DFT results

- CsHg2InSe4 (space group I222): vdW-DF3-opt2 formation energy -0.54 eV per atom